compound, system, functional, remark, peak restoring force F_max on Si2Br5 [eV/Å], Si2Br5 height relative to its initial position at maximum force [Å], outgoing polar angle θ_out of Si2Br5 at the point of escape [degrees], in-plane translational energy of Si2Br5 on leaving the surface [eV], rovibrational kinetic energy of Si2Br5 as it clears the surface [eV], slab kinetic energy as Si2Br5 clears the surface [eV]
bare p(2×2) buckled-dimer (100) surface of silicon modified by adding 13.5 bromine atoms per square nanometer, "recoil ejection of Si2Br5 from the surface, one run with Si2Br5 recoiling as a unit at an initial 1.925 eV along the outward normal, bound to the surface by 1 Si–Si bond, its Si starting 3.48 Å below the uppermost atom, 1.18 nm² supercell at 0 K", r²SCAN molecular dynamics, "may be off, as the trajectory didn't conserve energy well", 1.80, 0.910, 32, 0.02, 0.04, 0.14